Calculated properties

crystal	space group	system	functional	remark	result
amorphous Si3N4 with 4.3 NH2 and 4.3 NH per nm²	-	(dimethylamino)dimethyl(octyl)silane adsorbed, 2.33 nm² cell	optB88-vdW//r2SCAN+rVV10	not checked against measurements; one patch of a glass that a learned potential made; the slab has a lower form	adsorption energy for molecular (undissociated) adsorption, negative if favorable -1.34 eV
Rh	Fm-3m	intrinsic stacking fault on (111)	PBEsol on r2SCAN geometries	-	fault energy per unit area 224 mJ/m²
Pb2ZrTiO6	R3m	Cr on Zr's site	DD-RSH-CAM	-	nearest-neighbour Cr–O distance, charge state -1 1.95 Å; Cr off-site displacement, q = -1 0.20 Å
4H-silicon carbide	P6_3mc	C self-interstitial paired with a Mg-for-Si substitution, 4H polytype, charge 0, on the Si site with 4 C at 1.88 to 1.89 Å and the C site with 4 Si at 1.88 to 1.90 Å, atom: Mg with 5 C at 2.03 to 2.26 Å, part of the defect	r2SCAN ΔSCF	such values missed their lab check, which had only other elements; the frozen core may make Mg's shifts 10 to 20% too large	Mg 2p core-level binding energy shift relative to substitutional Mg on the Si site in charge state -2 1.39 eV; initial-state Mg 2p binding-energy shift with respect to the Mg_Si defect with charge -2 1.38 eV; final-state relaxation contribution to the Mg 2p BE shift (reference: Mg on the Si sublattice at charge -2) 0.01 eV
gas-phase reaction Ru(hfac)2(CO)2 → Ru(hfac)2(CO) + CO	-	hfac: hexafluoroacetylacetonato	r2SCAN-D4//PBE0-D3(BJ)	this method missed its lab check	bond dissociation enthalpy (BDE) at 298 K 201.8 kJ/mol
CH2OH on (110)-oriented tetragonal MoSi2 with a mixed Mo/Si terminating layer	-	-	r2SCAN+rVV10//rev-vdW-DF2	the same calculation in rev-vdW-DF2 missed its lab check	formation energy relative to CH4(g), H2O(g) and H2(g) 1.14 eV
gas-phase reaction TaCl4(NH2) → TaCl4 + NH2	-	-	r2SCAN-D4//PBE0-D3(BJ)	not checked against measurements	bond dissociation enthalpy (BDE) at 298 K 347.5 kJ/mol
reaction MoO2(CH3C(O)CHC(CH2)O)(acac)* → MoO2(acac)* + CH3C(O)CHC(CH2)O* on Mo(321)	-	acac: acetylacetonate	harmonic transition-state theory on rev-vdW-DF2	this method missed its lab check on barriers; the barrier may be far too high, as the path may not begin at the reactant's lowest pose; an earlier saddle may be higher	log10 k_fwd (s⁻¹) at 200 °C 5.6; log10 k_fwd (s⁻¹) at 300 °C 7.0; log10 k_fwd (s⁻¹) at 400 °C 8.0; common logarithm of the rate constant of the back reaction in s⁻¹ per site, at 300 °C and unit coverages -2.8
InGaZnO4 quenched into the amorphous state at 270 K ps⁻¹	-	O atom (bonded to 1 In, 1 Ga and 2 Zn; 3.16 Å from the defect) at interstitial H (charge -1; as H on metal; nearest metals Zn at 1.6 Å, Zn at 2.0 Å, In at 2.7 Å, Ga at 2.8 Å and Zn at 3.1 Å)	LAK on r2SCAN geometries	such values missed their lab check; a learned potential made the glass; usually not the lowest form at this charge; includes a lasting rearrangement of the glass	oxygen-17 quadrupolar coupling C_Q 2.23 MHz
co-substituted layered hexagonal AlN (no buckling allowed) with Hf at a cation fraction of 4.17% and C at an anion fraction of 4.17%	-	fully relaxed, single Al46Hf2C2N46 SQS	HSE06 on r2SCAN+rVV10 geometries	not checked against measurements	valence band offset relative to the wurtzite phase (anion-aligned) 0.83 eV; CBM relative to wurtzite CBM (aligned at the anions) 0.46 eV
bare RuAl(110)	-	surface Ru atom (bonded to 6 Al and 4 Ru, and to O of the adsorbate; level with the adsorbate-free surface's top heavy atom) beside intact adsorbed CF3COOH, coverage 1.00 per nm²	PBEsol ΔSCF on r2SCAN+rVV10 geometries	its lab check passed, but had no case like this	XPS chemical shift of Ru 3d5/2 from the substrate component 0.00 eV
gas-phase reaction [BH2Br]2 → 2 BH2Br	-	-	a collision-limit estimate on r2SCAN-D4//PBE0-D3(BJ)	not checked against measurements	log10 of the upper limit to the high-pressure-limit rate constant (s⁻¹) at 200 °C 6.4; log10 of the upper limit to the high-pressure-limit rate constant (s⁻¹) at 300 °C 8.5; log10 of the upper limit to the high-pressure-limit rate constant (s⁻¹) at 400 °C 9.9
hexagonal cobalt	P6_3/mmc	interstitial hydrogen at the prism-plane ⟨a⟩-type edge dislocation, b = 1/3⟨11-20⟩, ξ ∥ [0001], gliding on (1-100), periodic images of the defect 8.2 Å apart along the line	r2SCAN on RPBE geometries	this method missed its lab check in other metals; this method wrongly puts fcc cobalt below hcp	dislocation binding energy Eb (Eb > 0 means attraction) 0.10 eV
the reaction COOH* → CO* + OH* on Si-terminated tetragonal WSi2(112)	-	-	harmonic transition-state theory on r2SCAN+rVV10//rev-vdW-DF2	the same calculation in rev-vdW-DF2 missed its lab check on barriers	log10 k_fwd (s⁻¹) at 200 °C 4.5; log10 k_fwd (s⁻¹) at 300 °C 6.2; log10 k_fwd (s⁻¹) at 400 °C 7.4; common logarithm of the rate constant of the back reaction in s⁻¹ per site, at 300 °C and unit coverages -1.6
adatom of aluminum on the Al-terminated (11-1) facet of the C2/m phase of CuAl	-	most stable displacive 1×1 reconstruction found, indexed in the β = 125° cell	RPBE + transition-state theory with r2SCAN vibrations	the same calculation in r2SCAN missed its lab check on pure metals' adatoms; a lower path may exist; another, rearranged cut of this plane is lower; this form of the face wouldn't be stable in equilibrium	log10 of the surface-defect hopping diffusivity in cm²/s at 300 °C, transverse to [1-10] -8.4
zinc blende Ge0.5Si0.5	F-43m	H at an interstitial site, ordered structure, +1 charge state, defect concentration 1×10²⁰ cm⁻³, electron-phonon scattering neglected	r2SCAN + T-matrix and Boltzmann transport	this method missed its lab check on dopants that give free carriers; the real, disordered material conducts heat much less well; rough, as an atom is too loosely held to be harmonic	lattice thermal conductivity at room temperature with defect scattering from force-constant changes only (defect mass neglected) 88.9 W/m-K
amorphous SiO2 surface with 4.1 OH groups per nm²	-	band of the bend of OH bonded to Si (the highest in wavenumber of 3 such; one mode per cell) at the reacting site after the step O-H* + SiH3(NiPr2) → O-SiH3* + HNiPr2, slab model with a cell area of 1.5 nm²	rev-vdW-DF2	not checked against measurements; one small patch, and a learned potential made the glass; the product may have lower forms	surface-normal component of the infrared intensity per cell 22 km/mol
clean (0001) facet of Ru	-	reaction HfCp(NMe2)3 → Hf(C5H5)(NMe2)2* + NMe2* (HfCp(NMe2)3 = (cyclopentadienyl)tris(dimethylamido)hafnium) at a full inhibitor layer of bis(dimethylamino)dimethylsilane (bound by SiMe2(NMe2)2 → SiC6H17N2* + ½ H2; 1.9 per nm²), 10 Pa gas pressure, 1.57 nm² cell	transition-state theory on r2SCAN+rVV10	not checked against measurements; an unconfirmed saddle; the inhibitors move aside, over an unknown barrier; with estimated vibrations	lg(A/s⁻¹) for the forward reaction of the adsorbed reactant, T = 250 °C 8.4; log10[k(250 °C)/s⁻¹] for the adsorbed precursor state reacting -18.2
F diffusion into the Si-terminated Mo3Si(110) surface	-	1.5 × 10¹⁴ F atoms/cm², migration from the most favorable site no deeper than 2.15 Å to the most favorable one 2.15–4.3 Å deep	BEEF-vdW on rescaled rev-vdW-DF2 geometries	not checked against measurements	overall electronic energy barrier (w/o ZPVE) 0.56 eV
P63mc 4H-SiC with 1.56% substitution of C by Al (7.6×10²⁰ cm⁻³)	-	charge-neutral periodic doping, hexagonal site bonded to 4 silicon atoms, cell fixed to the undoped r2SCAN lattice, dopant site symmetry 3m, no spin-orbit interaction	HSE06 on r2SCAN geometries	not checked against measurements; another form is close in energy, and other methods may prefer it	calculated change in the gap between the host-like VBM and CBM on doping 0.114 eV
Ir(acac)(CO)2 adsorbed on Si-terminated IrSi(011) (axes b < a < c)	-	acac: acetylacetonate	detailed balance with unit sticking on rev-vdW-DF2	this method missed its lab check on binding energies	desorption rate constant at 200 °C, log10(k/s⁻¹) -10.1; desorption rate constant at 300 °C, log10(k/s⁻¹) -5.1; desorption rate constant at 400 °C, log10(k/s⁻¹) -1.5
gaseous Ta(OEt)	-	name: ethoxotantalum	ωB97X-D3(BJ)	-	E_ZPE 1.915 eV
Cl-covered Si(100)-p(2×1) with all dimers doubly occupied (one Cl per dimer Si)	-	surface Si atom (bonded to 3 Si, and to C of the adsorbate; 1.9 Å below the adsorbate-free surface's top heavy atom) beside reacted GaEt3 (split into C4H10ClGa (with Cl from the slab, with no bond to the surface) and C2H5 (on Si)), coverage = 0.85/nm2	r2SCAN on r2SCAN+rVV10 geometries	other products may be lower	Q_Bader of Si (ground state) 0.90 e; atoms-in-molecules (AIM) charge on Si with the core vacancy present and its charge counted -0.69 e
substitutional N at the O site in a-InGaZnO with In:Ga:Zn = 2:1:1	-	at an O position whose bonds measured 1.86 and 1.90 Å to Ga and 2.05 Å to In before the defect was introduced	DFT-HSE06	a learned potential made the glass; not checked against measurements, and a related check on crystals missed; one site in one model	(+1/−1) defect level above the top of the valence band 1.78 eV
an isolated pair of neutral Si and Te atoms	-	lowest electronic state found, relative to the separate atoms	scalar-relativistic ωB97M-V	not checked against measurements	interatomic potential at 1.2 Å 55.54 eV; interatomic potential at 1.3 Å 37.02 eV; interatomic potential at 1.4 Å 23.80 eV; interatomic potential at 1.5 Å 14.29 eV; interatomic potential at 1.6 Å 7.544 eV; interatomic potential at 1.8 Å -0.294 eV
m-hafnium oxide	-	Br-for-O substitution, O site, CN = 3 (Hf), d_avg = 2.08 Å, M = 1 μB (q = +2), 0 μB (q = +1)	HISS	it has rearranged away from the named sites; one charge is never the lowest (negative U); such values missed their lab check	ΔE_rel at q = +2, initial geometry q = +1 1.33 eV; SHR in charge state +2, from the geometry of charge state +1 50; effective vibrational energy ħΩ of the charge +2 state along the +2/+1 configuration coordinate 23 meV; ΔE_rel at q = +1, initial geometry q = +2 1.54 eV; SHR in charge state +1, from the geometry of charge state +2 56; effective vibrational energy ħΩ of the charge +1 state along the +2/+1 configuration coordinate 24 meV
tetragonal tantalum phosphide	I4_1md	freestanding (001) thin film (t = 1.71 nm), non-symmetric slab, 12 layers of atoms with tantalum topmost, at 300 K, current parallel to the less resistive <100> axis in the film plane	RPBE on rescaled r2SCAN geometries	not checked against measurements; functionals differ widely on its moments	ballistic conductance per unit width 8.05 G₀/nm; ballistic Landauer conductance per cross-sectional area G/A 0.362 ×10¹⁵ S/m²; ballistic conductance per area normalized to the bulk value 7.18; bulk-normalized conductivity (CRTA, same τ as bulk) 5.28; majority-spin ballistic conductance fraction G_maj/(G_maj + G_min) 50 %
non-crystalline Ga-Zn oxide of metal composition Ga:Zn = 1:1	-	Ga atom (bonded to 4 O; 3.07 Å from the defect) at an O vacancy holding one H (charge +1; as H on metal; the missing O was bonded to 2 Ga and 2 Zn; nearest metals Zn at 1.6 Å, Zn at 1.9 Å, Ga at 3.1 Å, Zn at 3.1 Å and Ga at 3.2 Å)	DFT-r2SCAN	not checked against measurements; a learned potential made the glass; includes a lasting rearrangement of the glass; without the cell's charged background, about 0.2 eV higher per unit of positive charge; with the core hole its sign may differ	initial-state Ga 1s core-level binding energy shift relative to the Ga average in the defect-free film 0.27 eV; initial-state chemical shift of the Ga 1s XPS binding energy from the same atom's defect-free value 0.26 eV
SeO2Br → SeO2 + Br (gas phase)	-	-	CCSD(T)//ωB97X-D3(BJ)	not checked against measurements	bond dissociation energy (BDE) at 0 K 0.02 eV
N on O's site in amorphous In-Ga-Zn oxide (In:Ga:Zn = 1:4:1)	-	at an O site originally bonded to Ga at 1.81 Å, Ga at 1.93 Å, Ga at 1.94 Å	DD-PBE0	a learned potential made the glass; not checked against measurements, and a related check on crystals missed; one site in one model; includes a lasting rearrangement of the glass	energy of reaction of ½N2 with the oxygen vacancy of charge 0 to give a filled site of charge -1 (Fermi level at the bottom of the conduction band, negative if energetically favourable) -1.69 eV; energy of reaction of ½N2 with the oxygen vacancy of charge +2 to give a filled site of charge -1 (Fermi level at the bottom of the conduction band, negative if energetically favourable) -3.55 eV
Si(001) with an overlayer of SiO2 (model 4)	-	Si dangling bond (backed by three O) (charge +1; 3.4 Å into the amorphous SiO2 from the interface; nearest its centre are Si at 0.0 Å, O at 1.6 Å and O at 1.6 Å) in a stack	PBEsol on HSE06 geometries	atoms' shifts narrowly missed their lab check; one small model of the interface	change in initial-state Si 2p binding energy caused by the defect at one atom 0.0 Å from its centre 2.30 eV; defect-induced ΔEB(O 1s) (initial state, one atom 1.6 Å from the defect center, 3rd highest of 3 distinct values there) 1.46 eV; defect-induced O 1s BE shift without final-state effects (one atom 1.6 Å from the defect center, 2nd highest signed value of the 3 site types there) 1.60 eV; defect-induced initial-state O 1s binding-energy shift for one atom 1.6 Å from the defect center (highest value among 3 site types at that distance) 1.67 eV; change in initial-state O 1s binding energy caused by the defect at one atom 1.8 Å from its centre 3.05 eV; change in initial-state Si 2p binding energy caused by the defect at one atom 2.5 Å from its centre 1.91 eV
dissociative (e,2e) reaction of gas-phase C3H6 leading to neutral CH3CCH2 and the H⁺ ion	-	parent molecule: propene	PBE0-D3(BJ)//ωB97X-D3(BJ)	-	thermochemical threshold Eth(0 K) 18.03 eV